Computed values

* rhombohedral Au1 O2 Sb1 (R-3m, #166), at the lattice parameters of AuAlO2: GGA-PBE average distance from each atom to its closest neighbor 2.263 Å, average Sb-site bond length (6 nearest neighbors) 2.231 Å
* cubic neodymium monosulfide (Fm-3m, #225): r²SCAN density of states within about 0.2 eV of the Fermi energy 1.387 states/eV per atom, average band velocity magnitude at E_F 1.942 10⁵ m/s, DOS spin polarization near E_F 78.37 %, Hill shear modulus 40.87 GPa, Hill-averaged Young's modulus 109.4 GPa, stiffness matrix element C11 206.4 GPa
* monoclinic Sb3 Sc1 Se1 Te5 (Cm, #8): PBE+D3(BJ) formation energy from the elements -0.4 eV per atom
* trigonal Cd2 S3 Se1 Zn2 (P3m1, #156): GGA-PBEsol bulk elastic modulus 64 GPa
* rhombohedral C2 Si1 Ti1 (R3m, #160), under biaxial strain of +1% in the (0001) plane: r²SCAN minimum optical phonon frequency ω_min at the Γ point (imaginary modes negative) 185.2 cm⁻¹, relative permittivity ε_r (electronic contribution, averaged over directions) 11.52, n_avg (long-wavelength limit, mean over directions) 3.393
* L12 Fe3Ge: PET-OMat-S (machine-learned potential) minimum optical phonon frequency ω_min at the Γ point (imaginary modes negative) 174.2 cm⁻¹
* trigonal C3 Hf1 Si2 (P3m1, #156): GGA-PBEsol volume per atom 12 Å³/atom
* tetragonal Ge8 Si7 Sn1 (P-4m2, #115), 6 GPa: GGA-PBE theoretical smallest direct gap 0.221 eV
* orthorhombic Al1 As8 B7 (Pmm2, #25): rev-vdW-DF2 volume per atom 19 Å³/atom
* orthorhombic As1 Br1 Ca1 Mg1 (Pmm2, #25), 3 GPa: GGA-PBE volume per atom 24 Å³/atom
* hexagonal Re1 Se1 Te1 (P6_3mc, #186), at the lattice parameters of WSeTe: PBE+D3(BJ) average distance from each atom to its closest neighbor 2.585 Å, average Re-site bond length (6 nearest neighbors) 2.623 Å
* 2H-aluminum nitride: r²SCAN bulk elastic modulus 212 GPa; vs expt.: bulk modulus 210 GPa (wurtzite, derived from measured elastic constants)
* monoclinic Mg1 O8 Zn7 (Pm, #6): GLLB-SC theoretical electronic band gap 2.6 eV
* orthorhombic Al2 As5 B2 In4 Sb3 (Amm2, #38): MACE-MPA-0 (machine-learned potential) formation energy from the elements 0.0 eV per atom
* monoclinic Al1 As1 Ga4 P1 Sb3 (Cm, #8), uniaxially strained by -1.5% along [001]: GGA-PBE first-shell As bond distance (max.) 2.518 Å, mean ε_trans 0.294 %
* trigonal Nb1 S3 Te1 W1 (P3m1, #156), under biaxial strain of +1.6% in the (0001) plane: PBE+D3(BJ) a 3.282 Å, c lattice constant 12.61 Å, ρ 7.069 g/cm³, average distance from each atom to its closest neighbor 2.494 Å, distance from tungsten to the closest atom in its first coordination shell 2.436 Å, first-shell W bond distance (max.) 2.437 Å
* tetragonal BST50 (P4/mmm, #123), uniaxial ε_[001] = +1.6%, ε_⊥ = 0: PET-MAD-S 1.6 (machine-learned potential) energy relative to the unstrained structure 2.839 meV per atom, uniaxial stress (+ tensile, − compressive) 4.586 GPa
* orthorhombic Au1 Pb4 (Ccce, #68), relaxed from Aea2: AM05 density of states within about 0.2 eV of the Fermi energy 0.500 states/eV per atom, energy difference ΔE with respect to the Ccce phase 0.000 meV per atom
* Tl2SnCl6 (Fm-3m), -2.4% biaxial strain in the (001) plane: PBEsol0 theoretical electronic band gap 4.2 eV
* monoclinic Hg3 Mg1 S3 Se1 (Pm, #6), under biaxial strain of -2% in the (001) plane: GGA-PBE energy relative to the unstrained structure 4.815 meV per atom, mean in-plane normal stress in the tension-positive convention -1.407 GPa
* Mg4ReN4 (P-43m), -1.5% biaxial strain in the (001) plane: GGA-PBEsol density of states within about 0.2 eV of the Fermi energy 0.548 states/eV per atom, DOS spin polarization near E_F 37.95 %, maximum site-projected spin moment 1.102 μ_B, energy relative to the unstrained structure 4.869 meV per atom, mean in-plane normal stress in the tension-positive convention -4.117 GPa
* SiGe (Pm): GFN1-xTB (tight binding) volume per atom 23 Å³/atom
* Hf2CrN3 (P-3m1), +1.5% biaxial strain in the (0001) plane: GGA-PBE volume per atom 11 Å³/atom
* tetragonal Mg1 Ti1 (P4/mmm, #123): r2SCAN+rVV10 net magnetization 0.6 μ_B/atom